First-principles data

compound & symmetry & system & functional & remark & result \\
\hline
Ge2V & P6222 & - & GAM & - & atomic volume 14.0 Å^3/atom \\
Ge2Ni3Si2Zr & Pm & - & SevenNet-l3i5 (machine-learned potential) & - & G_VRH 44.29 GPa; modulus of elasticity (Hill average) 118.0 GPa; Poisson's ratio (Hill) 0.333; polycrystalline P-wave velocity 5.126 km s⁻¹; transverse elastic wave velocity in the polycrystal 2.568 km s⁻¹; elastic Debye temperature θ_D 351.8 K \\
AlRbS2 & Ama2 & - & r2SCAN & doubtful & orientationally averaged effective hole mass (harmonic average) 2.478 m₀ \\
CuPdSn4 & P4/mmm & -0.75% [001] uniaxial strain & PET-OMat-S (machine-learned potential) & - & strain energy 0.148 meV per atom; uniaxial stress (+ tensile, − compressive) -0.284 GPa \\
C3Ge3Si4Sn2 & Pmm2 & +2% (010) biaxial strain & HSE06 & - & calculated bandgap energy 0.47 eV \\
GaVZn & P63/mmc & - & PBEsol+D3(BJ)-ATM & - & atomic volume 13.4 Å^3/atom \\
Ir2PdTa3 & P4/mmm & - & SOGGA11 & - & density of states within about 0.2 eV of the Fermi energy 0.753 states/eV per atom \\
CrCu3Al2 & Cmmm & - & SevenNet-0 (machine-learned potential) & - & bulk modulus B 132 GPa \\
BaFNaTe & P4/nmm & - & rSCAN & doubtful: it includes the strain energy of another functional's geometry & ΔE_f -2.48 eV/atom \\
Co3Mo4NiRh8 & Cm & +2% (010) biaxial strain & PBEsol & - & density of states within about 0.4 eV of the Fermi energy 0.842 states/eV per atom; spin polarisation near the Fermi level -4.51 %; max. atomic spin moment m_s 0.749 μB; strain energy 16.13 meV per atom; ⟨σ_∥⟩ (tension positive) 9.483 GPa \\
O6TeW & Cmmm & - & MACE-MPA-0 (machine-learned potential) & - & atomic volume 15.3 Å^3/atom \\
AsInS2 & C2/m & - & r2SCAN & - & mean bond length between the As site and its 2 nearest neighbours 2.418 Å \\